YHfIn2 (P4/mmm) / r2SCAN / DOS near E_F (about ±0.2 eV) 0.744 states/eV per atom / ⟨v_F⟩ 3.756 10⁵ m/s / intraband plasma frequency ω_p (isotropic average) 4.036 eV / Drude ħω_p (ab-plane component) 3.705 eV / free-carrier plasma energy in the c direction 4.626 eV / product of resistivity and electron mean free path, averaged over directions 15.16 10⁻¹⁶ Ω m²
Ti3S2Se2Te2 (P3m1) / HSE06+D3(BJ) / calculated energy gap 0.00 eV
La2CuBiS5 (Ima2) / HISS (remark: doubtful) / effective mass of electrons 0.60 m₀
LiAgSc2S4 (I-4) / PBEsol / hole effective mass m_h* harmonically averaged over directions 1.882 m₀ / Voigt–Reuss–Hill shear modulus 9.58 GPa / modulus of elasticity (Hill average) 26.96 GPa / C11 53.78 GPa / C12 42.47 GPa
GaAl2B2N5 (Imm2) / BEEF-vdW / effective mass of electrons 0.53 m₀
CoAu5 (Cmmm) / SevenNet-l3i5 (machine-learned potential) (remark: not the ground state; doubtful: it relaxed to a cell whose proportions differ from the given one's by over 8%) / bulk modulus B 146 GPa
ZrPt3S8 (P-3m1) / PET-OMat-S+D3(BJ) (machine-learned potential) / E_f -0.69 eV atom⁻¹
SrIn3 (R-3m) / PBEsol / DOS near E_F (about ±0.2 eV) 0.360 states/eV per atom / ⟨v_F⟩ 7.550 10⁵ m/s / Voigt–Reuss–Hill shear modulus 11.04 GPa / modulus of elasticity (Hill average) 29.83 GPa / C11 60.39 GPa / C12 29.22 GPa
ScAgAl (Amm2) / SOGGA / DOS near E_F (about ±0.4 eV) 0.692 states/eV per atom
WCo8 (I4/mmm) / r2SCAN (remark: doubtful) / atomic volume 11.3 A^3/atom
YNb2B6 (P6/mmm) / optB86b-vdW / E_f -0.75 eV atom⁻¹
ordered Sn0.5Ge0.5C3 (P3m1) / HSE06 / C33 655.2 GPa / C44 136.0 GPa / ν (Hill average) 0.245 / v_L (polycrystal) 8.460 km s⁻¹ / shear sound speed (polycrystalline) 4.916 km s⁻¹ / elastic Debye temperature θ_D 762.4 K